Simulation summary

We ran ωB97M-V//ωB97X-D3(BJ) on the exchange reaction In(C2H5)2F(g) + Zn(C2H5)2(g) → In(C2H5)3(g) + Zn(C2H5)F(g) (remark: not checked against measurements) and found that its enthalpy of reaction at 298 K is 6.7 kJ mol⁻¹, its reaction Gibbs free energy (T = 100 °C, p = 1 bar) is 11.3 kJ mol⁻¹, its reaction Gibbs free energy (T = 200 °C, p = 1 bar) is 12.6 kJ mol⁻¹, its reaction Gibbs free energy (T = 300 °C, p = 1 bar) is 13.9 kJ mol⁻¹ and its reaction Gibbs free energy (T = 400 °C, p = 1 bar) is 15.2 kJ mol⁻¹.
We ran ωB97M-V//ωB97X-D3(BJ) on the exchange reaction RuF5(g) + SiH(CH3)3(g) → RuHF4(g) + SiF(CH3)3(g) (remark: not checked against measurements) and found that its enthalpy of reaction at 298 K is -249.7 kJ mol⁻¹, its reaction Gibbs free energy (T = 100 °C, p = 1 bar) is -250.8 kJ mol⁻¹, its reaction Gibbs free energy (T = 200 °C, p = 1 bar) is -251.0 kJ mol⁻¹, its reaction Gibbs free energy (T = 300 °C, p = 1 bar) is -251.2 kJ mol⁻¹ and its reaction Gibbs free energy (T = 400 °C, p = 1 bar) is -251.4 kJ mol⁻¹.
We ran PBE0-D3(BJ)//ωB97X-D3(BJ) on the gas-phase abstraction Rh(EtCp)(chd) + F → Rh(cyclo[C(CHCH3)CHCHCHCH])(chd) + HF (chd: 1,3-cyclohexadiene) (remark: the same calculation in ωB97M-V missed its lab check on transition metals' reaction enthalpies) and found that its enthalpy of reaction at 298 K is -194.3 kJ mol⁻¹.
We ran PBE0-D3(BJ)//ωB97X-D3(BJ) on the gas-phase insertion reaction of SiCl2 with Nb(CH3)3Cl2 giving Nb(SiCl2CH3)(CH3)2Cl2 (remark: the same calculation in ωB97M-V missed its lab check on transition metals' reaction enthalpies) and found that its enthalpy of reaction at 298 K is -192.8 kJ mol⁻¹.
We ran PBE0-D3(BJ)//ωB97X-D3(BJ) on the homogeneous gas-phase protolytic reaction between SiCl(CH3)(OCH3)2 and CH3OH producing SiCl(OCH3)3 and CH4 and found that its enthalpy of reaction at 298 K is -102.9 kJ mol⁻¹.
When the homogeneous gas-phase protolytic reaction between RuH(O)F3 and H2 producing RuH2(O)F2 and HF is calculated with PW6B95-D3(BJ)//ωB97X-D3(BJ) (remark: the same calculation in ωB97M-V missed its lab check on transition metals' reaction enthalpies; a species has a lower, rearranged form), the enthalpy of reaction at 298 K is -45.7 kJ mol⁻¹.
When the gas-phase protolysis SiBr2I2 + HI → SiBrI3 + HBr is calculated with CCSD(T)//ωB97X-D3(BJ), the enthalpy of reaction at 298 K is 7.9 kJ mol⁻¹.
When the vapor-phase silylation Pt(CH3)2(1,5-cod) + SiH2Cl2 → Pt(SiHCl2)(CH3)(1,5-cod) + CH4 (cod: 1,5-cyclooctadiene) is calculated with r2SCAN-D4//ωB97X-D3(BJ) (remark: not checked against measurements), the enthalpy of reaction at 298 K is -123.5 kJ mol⁻¹.
We ran r2SCAN-D4//ωB97X-D3(BJ) on gas-phase protolytic ligand exchange between SnCl4 and CH3CH(CH3)OH forming Sn(CH3CH(CH3)O)Cl3 and HCl and found that its enthalpy of reaction at 298 K is 43.0 kJ mol⁻¹.
When the gas-phase protolysis Sc(MeCp)3 + N2H4 → Sc(NH2NH)(MeCp)2 + MeCpH (MeCpH: 1-methylcyclopentadiene) is calculated with PW6B95-D3(BJ)//ωB97X-D3(BJ) (remark: the same calculation in ωB97M-V missed its lab check on transition metals' reaction enthalpies), the enthalpy of reaction at 298 K is -8.1 kJ mol⁻¹.
We ran PW6B95-D3(BJ)//ωB97X-D3(BJ) on the homogeneous gas-phase protolytic reaction between WH(O)Cl3 and H2 producing WH2(O)Cl2 and HCl (remark: the same calculation in ωB97M-V missed its lab check on transition metals' reaction enthalpies) and found that its enthalpy of reaction at 298 K is 65.1 kJ mol⁻¹.
When the gas-phase abstraction WH2Cp2 + Br → WHCp2 + HBr is calculated with ωB97M-V//ωB97X-D3(BJ) (remark: this method missed its lab check on transition metals' reaction enthalpies; strong spin-orbit coupling is left out), the enthalpy of reaction at 298 K is -55.4 kJ mol⁻¹, the reaction Gibbs free energy (T = 100 °C, p = 1 bar) is -67.9 kJ mol⁻¹, the reaction Gibbs free energy (T = 200 °C, p = 1 bar) is -71.0 kJ mol⁻¹, the reaction Gibbs free energy (T = 300 °C, p = 1 bar) is -74.2 kJ mol⁻¹ and the reaction Gibbs free energy (T = 400 °C, p = 1 bar) is -77.2 kJ mol⁻¹.
We ran r2SCAN-D4//ωB97X-D3(BJ) on the gas-phase reaction MoCp2 + Si(OOH)(OSiH3)3 → MoH(OOSi(OSiH3)3)Cp2 (second reactant: a molecular model of a hydroperoxide; surface modeled: silica) (remark: not checked against measurements) and found that its enthalpy of reaction at 298 K is -175.9 kJ mol⁻¹.
When the gas-phase protolysis Ti(CH3O)Br3 + CH3OH → Ti(CH3O)2Br2 + HBr is calculated with CCSD(T)//ωB97X-D3(BJ) (remark: the same calculation in ωB97M-V missed its lab check on transition metals' reaction enthalpies), the enthalpy of reaction at 298 K is 0.4 kJ mol⁻¹.
We ran CCSD(T)//ωB97X-D3(BJ) on the exchange reaction WO(CH3)3F(g) + Al(CH3)3(g) → WO(CH3)4(g) + Al(CH3)2F(g) (remark: not checked against measurements) and found that its enthalpy of reaction at 298 K is -6.8 kJ mol⁻¹.
We ran r2SCAN-D4//ωB97X-D3(BJ) on the gas-phase ligand exchange Ta((CH3)3CN)(N(CH3)2)3 + Al(CH3)2Cl → Ta((CH3)3CN)(N(CH3)2)2Cl + Al(N(CH3)2)(CH3)2 (remark: not checked against measurements) and found that its enthalpy of reaction at 298 K is -21.2 kJ mol⁻¹.
When the exchange reaction NbHF4(g) + SiH4(g) → NbH2F3(g) + SiH3F(g) is calculated with r2SCAN-D4//ωB97X-D3(BJ) (remark: not checked against measurements), the enthalpy of reaction at 298 K is 60.3 kJ mol⁻¹.
We ran ωB97M-V//ωB97X-D3(BJ) on the gas-phase protolysis BCl3 + (CH3)3CNH2 → BCl2NHC(CH3)3 + HCl and found that its enthalpy of reaction at 298 K is -57.7 kJ mol⁻¹, its reaction Gibbs free energy (T = 100 °C, p = 1 bar) is -48.7 kJ mol⁻¹, its reaction Gibbs free energy (T = 200 °C, p = 1 bar) is -45.9 kJ mol⁻¹, its reaction Gibbs free energy (T = 300 °C, p = 1 bar) is -43.1 kJ mol⁻¹ and its reaction Gibbs free energy (T = 400 °C, p = 1 bar) is -40.4 kJ mol⁻¹.
When the gas-phase abstraction Ru(C6H6)(chd) + F → Ru(cyclo[CH2CHCHCHCHCH])(C6H6) + HF (chd: 1,3-cyclohexadiene) is calculated with PBE0-D3(BJ)//ωB97X-D3(BJ) (remark: the same calculation in ωB97M-V missed its lab check on transition metals' reaction enthalpies), the enthalpy of reaction at 298 K is -201.3 kJ mol⁻¹.
When the gas-phase protolysis Ti(N(CH3)2)4 + CH3CH(CH3)OH → Ti(CH3CH(CH3)O)(N(CH3)2)3 + HN(CH3)2 is calculated with ωB97M-V//ωB97X-D3(BJ) (remark: this method missed its lab check on transition metals' reaction enthalpies), the enthalpy of reaction at 298 K is -67.0 kJ mol⁻¹, the reaction Gibbs free energy (T = 100 °C, p = 1 bar) is -67.3 kJ mol⁻¹, the reaction Gibbs free energy (T = 200 °C, p = 1 bar) is -66.9 kJ mol⁻¹, the reaction Gibbs free energy (T = 300 °C, p = 1 bar) is -66.4 kJ mol⁻¹ and the reaction Gibbs free energy (T = 400 °C, p = 1 bar) is -65.7 kJ mol⁻¹.
We ran PW6B95-D3(BJ)//ωB97X-D3(BJ) on the homogeneous gas reaction in which Ir(CH2CHCH2)(CO)3 oxidatively adds NH3 to afford IrH(CH2CHCH2)(NH2)(CO)3 (remark: the same calculation in ωB97M-V missed its lab check on transition metals' reaction enthalpies) and found that its enthalpy of reaction at 298 K is 92.2 kJ mol⁻¹.
We ran PBE0-D3(BJ)//ωB97X-D3(BJ) on the gas-phase protolysis TiCl4 + PH3 → Ti(PH2)Cl3 + HCl (remark: the same calculation in ωB97M-V missed its lab check on transition metals' reaction enthalpies) and found that its enthalpy of reaction at 298 K is 111.1 kJ mol⁻¹.
We ran PBE0-D3(BJ)//ωB97X-D3(BJ) on the gas-phase oxidative addition Rh(MeCp) + SiHCl3 → RhH(SiCl3)(MeCp) (remark: the same calculation in ωB97M-V missed its lab check on transition metals' reaction enthalpies; an atom bridges the metal and another atom in the product) and found that its enthalpy of reaction at 298 K is -226.4 kJ mol⁻¹.
We ran PW6B95-D3(BJ)//ωB97X-D3(BJ) on the oxidative addition of HBr to Ir(acac)(CO)2 to form IrH(acac)Br(CO)2 in the gas phase (acac: acetylacetonate) (remark: the same calculation in ωB97M-V missed its lab check on transition metals' reaction enthalpies; the path may end in a higher isomer of the product) and found that its enthalpy of reaction at 298 K is -52.1 kJ mol⁻¹.
We ran CCSD(T)//ωB97X-D3(BJ) on the gas-phase ligand exchange InCl3 + Si(CH3)3(N(CH3)2) → In(N(CH3)2)Cl2 + SiCl(CH3)3 (remark: not checked against measurements) and found that its enthalpy of reaction at 298 K is 25.0 kJ mol⁻¹.
When the gas-phase oxidative addition Rh(C2H4)Cp + Cl2 → Rh(C2H4)CpCl2 is calculated with PBE0-D3(BJ)//ωB97X-D3(BJ) (remark: the same calculation in ωB97M-V missed its lab check on transition metals' reaction enthalpies), the enthalpy of reaction at 298 K is -308.9 kJ mol⁻¹.
We ran ωB97M-V//ωB97X-D3(BJ) on the formation of Si(CH3)3 and HCl from SiH(CH3)3 and a free Cl atom via gas-phase abstraction and found that its enthalpy of reaction at 298 K is -31.5 kJ mol⁻¹, its reaction Gibbs free energy (T = 100 °C, p = 1 bar) is -41.7 kJ mol⁻¹, its reaction Gibbs free energy (T = 200 °C, p = 1 bar) is -44.4 kJ mol⁻¹, its reaction Gibbs free energy (T = 300 °C, p = 1 bar) is -47.0 kJ mol⁻¹ and its reaction Gibbs free energy (T = 400 °C, p = 1 bar) is -49.5 kJ mol⁻¹.
We ran r2SCAN-D4//ωB97X-D3(BJ) on the gas-phase protolysis Al(CH3)3 + PH3 → Al(CH3)2(PH2) + CH4 and found that its enthalpy of reaction at 298 K is -55.0 kJ mol⁻¹.
When the gas-phase oxidative addition Ru(CH3)Cp(CO) + CH3OH → RuH(CH3O)(CH3)Cp(CO) is calculated with PW6B95-D3(BJ)//ωB97X-D3(BJ) (remark: the same calculation in ωB97M-V missed its lab check on transition metals' reaction enthalpies; the path may end in a higher isomer of the product), the enthalpy of reaction at 298 K is 9.6 kJ mol⁻¹.
We ran ωB97M-V//ωB97X-D3(BJ) on the gas-phase protolysis MoOCl3 + CH3CH(CH3)OH → MoO(CH3CH(CH3)O)Cl2 + HCl (remark: this method missed its lab check on transition metals' reaction enthalpies) and found that its enthalpy of reaction at 298 K is -13.4 kJ mol⁻¹, its reaction Gibbs free energy (T = 100 °C, p = 1 bar) is 2.7 kJ mol⁻¹, its reaction Gibbs free energy (T = 200 °C, p = 1 bar) is 7.4 kJ mol⁻¹, its reaction Gibbs free energy (T = 300 °C, p = 1 bar) is 11.9 kJ mol⁻¹ and its reaction Gibbs free energy (T = 400 °C, p = 1 bar) is 16.4 kJ mol⁻¹.
When the gas-phase ligand exchange GaH2(CH3) + BH3 → GaH3 + BH2CH3 is calculated with ωB97M-V//ωB97X-D3(BJ) (remark: not checked against measurements), the enthalpy of reaction at 298 K is -24.2 kJ mol⁻¹, the reaction Gibbs free energy (T = 100 °C, p = 1 bar) is -23.5 kJ mol⁻¹, the reaction Gibbs free energy (T = 200 °C, p = 1 bar) is -23.5 kJ mol⁻¹, the reaction Gibbs free energy (T = 300 °C, p = 1 bar) is -23.6 kJ mol⁻¹ and the reaction Gibbs free energy (T = 400 °C, p = 1 bar) is -23.8 kJ mol⁻¹.
We ran PBE0-D3(BJ)//ωB97X-D3(BJ) on the gas-phase protolysis Sc(N(CH3)2)3 + HBr → Sc(N(CH3)2)2Br + HN(CH3)2 (remark: the same calculation in ωB97M-V missed its lab check on transition metals' reaction enthalpies) and found that its enthalpy of reaction at 298 K is -134.4 kJ mol⁻¹.